Calculated properties

Task: estimate the r2SCAN+D3(BJ) result for PtS2SeSnTe (space group Cm).
Answer: volumetric mass density 6.920 g/cm³, mean nearest-neighbour distance 2.503 Å, average distance from Pt to its 6 nearest neighbors 2.527 Å and average distance from Sn to its 6 nearest neighbors 2.671 Å

Q: What does DFT (r2SCAN) give for bixbyite-type Al2O3?
A: The volumetric mass density is 3.861 g/cm³, the mean nearest-neighbour distance is 1.857 Å, the unit-cell parameter a is 8.886 Å and the mean bond length between the Al site and its 6 nearest neighbours is 1.916 Å.
Measurements on Al2O3 (phase not stated) find a density of 3980 kg/m³ (ceramic, 99.5% Al2O3).